{"formula": "amorphous TiO₂ with 4.1 OH per square nanometre, following O-H* + MoO₂Br₂ → O-MoO₂Br* + HBr", "case": "reaction MoO2Br* + H2 → MoHO2* + HBr, 1.46 nm² cell, gas at 10 Pa", "xc": "transition-state theory on HSE06-D3(BJ)//r2SCAN+rVV10", "remark": "not checked against measurements; one patch of a glass that a learned potential made; the precursor's own reaction is doubtful", "log10(net TOF / s⁻¹) at 150 °C, without competing reactions": -12.1, "log10(net TOF / s⁻¹) at 250 °C, without competing reactions": -9.3, "log10(net TOF / s⁻¹) at 350 °C, without competing reactions": -7.5, "log10(net TOF / s⁻¹) at 450 °C, without competing reactions": -6.1}
{"formula": "OH-covered wurtzite CoO(0001) (5.7 bridging OH/nm²) as a model for the native oxide on Co", "case": "reaction O-H* + Hf(NO3)4 → O-Hf(NO3)3* + HNO3, 1.40 nm² cell", "xc": "HSE06-D3(BJ)//r2SCAN+rVV10", "remark": "r2SCAN+rVV10 missed its lab check on barriers; a lower path may exist", "saddle-point energy relative to the isolated reactants [eV]": -1.33}
{"formula": "methylated amorphous SiO2 (a model of SiOCH), with 2.8 Si-CH3 and 1.4 OH per nm², carrying the product of O-H* + CoCp2 → O-Co(C5H5)* + CpH", "case": "reaction Co(C5H5)* + H2 → CoH* + CpH, 1.45 nm² cell, gas at 10 Pa", "xc": "transition-state theory on rev-vdW-DF2//r2SCAN+rVV10", "remark": "not checked against measurements; a spin crossing wasn't calculated; one patch of a glass that a learned potential made; the precursor's own reaction is doubtful; the slab may have a lower form", "Arrhenius activation energy for reaction from the adsorbed state (250 °C) [eV]": 0.64, "log10 of the rate constant from the adsorbed state in s⁻¹ at 250 °C": 5.9, "log10 of the back-reaction rate constant in s⁻¹ at 250 °C": 12.4, "log10 of the gross forward rate per site in s⁻¹ at 250 °C, not corrected for the reverse reaction": 1.2}
{"formula": "a-WO₃ with 4.1 OH/nm² (W native oxide model)", "case": "H2 adsorbed on a full inhibitor layer of trimethoxy(propyl)silane (bound by Si(nPr)(OMe)3 + H* → SiC5H13O2* + CH4O; 2.0 per nm²), 1.46 nm² cell", "xc": "r2SCAN+rVV10", "remark": "one patch of a glass that a learned potential made", "smallest adsorbate–substrate H–H separation [Å]": 2.52, "net QTAIM (Bader) charge of the adsorbed species [e]": 0.00}
{"formula": "bare cubic TaN(100), distorted", "case": "pentakis(dimethylamido)tantalum adsorbed on a full inhibitor layer of aniline (bound by aniline → C6H6N* + ½ H2; 3.9 per nm²), 1.54 nm² cell", "xc": "r2SCAN+rVV10", "remark": "its electronic state is in doubt; the ideal slab's distortion is peculiar to this cell", "closest approach of the molecule's Ta to any inhibitor H atom [Å]": 3.11, "precursor Ta height relative to the top of the undisturbed layer (highest heavy atom) [Å]": 3.8, "net QTAIM (Bader) charge of the adsorbed species [e]": 0.01}
{"formula": "clean TiN(100) surface", "case": "dicobalt hexacarbonyl tert-butylacetylene adsorbed on a full inhibitor layer of butanethiol (bound by BuSH → C4H9S* + ½ H2; 5.6 per nm²), 1.78 nm² cell", "xc": "r2SCAN+rVV10", "remark": "its electronic state is in doubt; the reference layer relaxed to a lower form", "closest-contact distance r_min from adsorbate H to inhibitor H [Å]": 2.24, "precursor Co height relative to the top of the undisturbed layer (highest heavy atom) [Å]": 3.8, "net QTAIM (Bader) charge of the adsorbed species [e]": -0.02}
{"formula": "clean (0001) facet of Ru", "case": "tricarbonyl(trimethylenemethane)ruthenium adsorbed on a full inhibitor layer of phenylphosphonic acid (bound by PhPO3H2 → PC6H6O3* + ½ H2; 1.9 per nm²), less one molecule per cell,, 1.57 nm² cell, gas at 10 Pa", "xc": "transition-state theory on r2SCAN+rVV10", "remark": "not checked against measurements; with estimated vibrations", "log10(θ) at adsorption-desorption equilibrium for the intact molecule, 250 °C, reactions ignored": 0.0}
{"formula": "clean NiAl(110) surface", "case": "reaction Ru(tmm)(CO)3 → C7H5O3Ru* + H* (by C-H scission; Ru(tmm)(CO)3 = tricarbonyl(trimethylenemethane)ruthenium), 0.92 nm² cell", "xc": "r2SCAN+rVV10", "dTS(C–H) of the bond cleaved in the reaction [Å]": 1.82, "minimum possible magnitude of the transition state's imaginary frequency [cm⁻¹]": 773, "zero-point vibrational energy (ZPVE) correction to the transition-state energy vs separated reactants [eV]": -0.24}
{"formula": "aminated monoclinic HfO₂(001) surface with 3.8 NH₂ and 3.8 OH groups per nm² (all in bridging sites)", "case": "reaction O-H* + MoOCl4 → O-MoOCl3* + HCl, 1.06 nm² cell, gas at 10 Pa", "xc": "transition-state theory on rev-vdW-DF2//r2SCAN+rVV10", "remark": "this method missed its lab check on sticking probabilities; a higher saddle may lie on the way; an unconfirmed saddle; from a constrained structure, not a true saddle; the slab has a lower form; with estimated vibrations", "log10(net TOF / s⁻¹) at 150 °C, without competing reactions": 3.9, "log10(net TOF / s⁻¹) at 250 °C, without competing reactions": 3.6, "log10(net TOF / s⁻¹) at 350 °C, without competing reactions": 3.3, "log10(net TOF / s⁻¹) at 450 °C, without competing reactions": 3.0}
{"formula": "clean (111) facet of Cu", "case": "reaction [C4H11O3Si]H* + HfCp(NMe2)3 → [C4H11O3Si]Hf(C5H5)(NMe2)2* + HNMe2 (HfCp(NMe2)3 = (cyclopentadienyl)tris(dimethylamido)hafnium) at a full inhibitor layer of butyltrihydroxysilane (bound by Si(nBu)(OH)3 → SiC4H11O3* + ½ H2; 5.4 per nm²), less one molecule per cell,, 1.48 nm² cell, gas at 10 Pa", "xc": "transition-state theory on r2SCAN+rVV10", "remark": "not checked against measurements; from a constrained structure, not a true saddle; the reference layer relaxed to a lower form; with estimated vibrations", "Arrhenius activation energy for reaction from the adsorbed state (250 °C) [eV]": 2.61, "lg(A/s⁻¹) for the forward reaction of the adsorbed reactant, T = 250 °C": 12.7, "log10 of the rate constant from the adsorbed state in s⁻¹ at 250 °C": -12.4, "log10 of the reaction probability per impingement at T = 250 °C": -27.0}
{"formula": "SiC (4H polytype, (0001) surface, one H bound to each top Si)", "case": "reaction Si-H* + Ru(tmm)(CO)3 → Si-Ru(CO)3(tmm·H)* (Ru(tmm)(CO)3 = tricarbonyl(trimethylenemethane)ruthenium), 0.98 nm² cell", "xc": "r2SCAN+rVV10", "remark": "not checked against measurements; on the hexagonally stacked one of this polytype's two terraces", "reaction energy from the separated reactants to the adsorbed products [eV]": -0.01}
{"formula": "native-oxide model for ruthenium consisting of a disordered RuO₂ layer on Ru(0001) with 3.8 OH per square nanometre", "case": "bis(ethylcyclopentadienyl)ruthenium adsorbed on a full inhibitor layer of butanethiol (bound by BuSH + OH* → C4H9S* + H2O; 3.8 per nm²), 1.57 nm² cell", "xc": "transition-state theory on r2SCAN+rVV10", "remark": "not checked against measurements; one patch of a glass that a learned potential made; with estimated vibrations", "activation energy for molecular desorption from the Arrhenius equation at 250 °C [eV]": 0.62, "log10 of the prefactor of molecular desorption in s⁻¹ at 250 °C": 18.2, "decadic logarithm of the molecular desorption rate constant in s⁻¹ at 150 °C": 10.9, "decadic logarithm of the molecular desorption rate constant in s⁻¹ at 250 °C": 12.3}
{"formula": "hydroxylated hexagonal La₂O₃(0001) slab with a surface OH concentration of 10.0 nm⁻²", "case": "MoCl5 adsorbed, 1.20 nm² cell", "xc": "r2SCAN+rVV10", "remark": "includes a rearrangement of the surface; the slab has a lower form; the surface has many forms, and lower ones may exist", "adsorption-induced dipole moment per cell, positive if its positive end points away from the surface [e Å]": -1.48, "zero-point energy (ZPE) contribution to the adsorption energy [eV]": 0.09, "harmonic-limit adsorption entropy at 250 °C, 1 bar [J/(mol K)]": -210}
{"formula": "Cl/NH-terminated β-Si₃N₄(0001) (6.0 Cl nm⁻², 6.0 NH nm⁻²)", "case": "reaction Ru(dmbd)(CO)3 → Ru(dmbd)(CO)2* + CO (Ru(dmbd)(CO)3 = tricarbonyl(2,3-dimethylbutadiene)ruthenium), 1.50 nm² cell, gas at 10 Pa", "xc": "transition-state theory on rev-vdW-DF2//r2SCAN+rVV10", "remark": "this method missed its lab check on sticking probabilities", "Arrhenius activation energy for reaction from the adsorbed state (250 °C) [eV]": 1.64, "log10 of the rate constant from the adsorbed state in s⁻¹ at 250 °C": -2.2, "log10 of the back-reaction rate constant in s⁻¹ at 250 °C": 11.2, "log10 of the reaction probability per impingement at T = 250 °C": -17.1}
{"formula": "clean (110) facet of Mo", "case": "reaction C4H7O* + H2 → C4H8O + H* at a full inhibitor layer of butanoic acid (bound by nPrCOOH → C4H7O* + O* + ½ H2; 3.9 per nm²), 1.54 nm² cell", "xc": "rev-vdW-DF2//r2SCAN+rVV10", "remark": "r2SCAN+rVV10 missed its lab check on layers' densities and losses; the top comes before the co-reactant splits", "reaction barrier from the adsorbed state [eV]": 0.24, "saddle-point energy relative to the isolated reactants [eV]": 0.29}
{"formula": "clean (110) facet of W", "case": "reaction TaCl5 → TaCl4* + Cl* at a full inhibitor layer of butanethiol (bound by BuSH → C4H9S* + ½ H2; 6.1 per nm²), 1.48 nm² cell, gas at 10 Pa", "xc": "transition-state theory on optB88-vdW//r2SCAN+rVV10", "remark": "not checked against measurements; a higher saddle may lie on the way; an unconfirmed saddle; the inhibitors move aside, over an unknown barrier; the product can fall back, so it assumes a further step that takes 1 s; with estimated vibrations", "log10(net TOF / s⁻¹) at 250 °C, without competing reactions": -34.9, "log10(net TOF / s⁻¹) at 400 °C, without competing reactions": -30.3, "log10(net TOF / s⁻¹) at 550 °C, without competing reactions": -27.3}
{"formula": "clean (0001) facet of Co", "case": "reaction RuCpEt(CO)2 → C9H9O2Ru* + H* (by C-H scission; RuCpEt(CO)2 = dicarbonyl(cyclopentadienyl)(ethyl)ruthenium), 0.84 nm² cell", "xc": "optB88-vdW//r2SCAN+rVV10", "remark": "not checked against measurements", "reaction energy from the separated reactants to the adsorbed products [eV]": -1.83}
{"formula": "amorphous MoO₃ surface bearing 4.1 OH groups per square nanometer, a model of the native oxide on Mo metal", "case": "reaction Ru(tmm)(CO)3 → Ru(tmm)(CO)2* + CO (Ru(tmm)(CO)3 = tricarbonyl(trimethylenemethane)ruthenium) at a full inhibitor layer of butanethiol (bound by BuSH + OH* → C4H9S* + H2O; 4.1 per nm²), 1.46 nm² cell", "xc": "optB88-vdW//r2SCAN+rVV10", "remark": "not checked against measurements; an unconfirmed saddle; one patch of a glass that a learned potential made", "saddle-point energy relative to the isolated reactants [eV]": 1.69, "reaction barrier from the adsorbed state [eV]": 2.68, "inhibitor-induced shift in transition-state energy (inhibited minus uninhibited surface, each at its best site) [eV]": 1.21}
{"formula": "OH-terminated amorphous Al₂O₃ (7.2 OH nm⁻²)", "case": "reaction GeCl4 → GeCl3* + Cl* (with one of the surface's OH pulled off it and onto the Ge, so that the unit has no bond to the surface), 1.11 nm² cell, gas at 10 Pa", "xc": "transition-state theory on HSE06-D3(BJ)//r2SCAN+rVV10", "remark": "r2SCAN+rVV10 missed its lab check on sticking probabilities; a lower path may exist; includes a surface proton's move; one patch of a glass that a learned potential made; the saddle may be that of another motion; the slab has a lower form; with estimated vibrations", "log10 of the rate constant from the adsorbed state in s⁻¹ at 250 °C": 4.3}
{"formula": "hydroxylated rutile SnO₂(110) carrying 4.7 terminal OH per nm² and 4.7 bridging OH per nm²", "case": "reaction O-H* + Ru(tmm)(CO)3 → O-Ru(CO)3(tmm·H)* (Ru(tmm)(CO)3 = tricarbonyl(trimethylenemethane)ruthenium) at a full inhibitor layer of (dimethylamino)trimethylsilane (bound by SiMe3(NMe2) + H* → SiC3H9* + C2H7N; 2.3 per nm²), 1.29 nm² cell, gas at 10 Pa", "xc": "transition-state theory on rev-vdW-DF2//r2SCAN+rVV10", "remark": "not checked against measurements; from a constrained structure, not a true saddle; other bonds change too; sensitive to the slab's thickness; the final products' energy is unknown; with estimated vibrations", "log10(net TOF / s⁻¹) at 150 °C, without competing reactions": -40.9, "log10(net TOF / s⁻¹) at 250 °C, without competing reactions": -33.2, "log10(net TOF / s⁻¹) at 350 °C, without competing reactions": -28.0}
{"formula": "Cu₂O(100) with bridging OH at an areal density of 5.6/nm², standing in for copper's native oxide", "case": "reaction O-H* + HfCl4 → O-HfCl3* + HCl at a full inhibitor layer of bis(dimethylamino)dimethylsilane (bound by SiMe2(NMe2)2 + H* → SiC4H12N* + C2H7N; 1.4 per nm²), less one molecule per cell,, 1.43 nm² cell", "xc": "rev-vdW-DF2//r2SCAN+rVV10", "remark": "not checked against measurements; from a constrained structure, not a true saddle; the true top may be higher", "saddle-point energy relative to the isolated reactants [eV]": -0.83, "reaction barrier from the adsorbed state [eV]": 0.60, "inhibitor-induced shift in transition-state energy (inhibited minus uninhibited surface, each at its best site) [eV]": -0.32}
{"formula": "Si₀.₅Ge₀.₅(100) surface with each dimer's Si bearing OH and its Ge bearing H, on alternate sides of the dimer row", "case": "reaction Ge-H* + Ru(tmm)(CO)3 → Ge-Ru(CO)3(tmm·H)* (Ru(tmm)(CO)3 = tricarbonyl(trimethylenemethane)ruthenium) at a full inhibitor layer of (dimethylamino)trimethylsilane (bound by SiMe3(NMe2) + H* → SiC3H9* + C2H7N; 3.3 per nm²), less one molecule per cell,, 1.22 nm² cell", "xc": "HSE06-D3(BJ)//r2SCAN+rVV10", "remark": "not checked against measurements; one random arrangement of the alloy", "reaction energy from the separated reactants to the adsorbed products [eV]": 0.62}
{"formula": "hydroxyl-covered wurtzite ZnO(0001) (bridging OH coverage 5.6 nm⁻²)", "case": "reaction [C6H6N]* + Hf(NMe2)4 → NMe2* + [C6H6N]Hf(NMe2)3 (Hf(NMe2)4 = tetrakis(dimethylamido)hafnium) at a full inhibitor layer of aniline (bound by aniline + OH* → C6H6N* + H2O; 4.9 per nm²), less one molecule per cell,, 1.44 nm² cell, gas at 10 Pa", "xc": "transition-state theory on rev-vdW-DF2//r2SCAN+rVV10", "remark": "not checked against measurements; a higher saddle may lie on the way; a surface atom is drawn up, over an unknown barrier; no saddle was found; the polar slab has an unscreened field; the products lie above the transition state; with estimated vibrations", "log10 of the reaction probability per impingement at T = 250 °C": -28.0}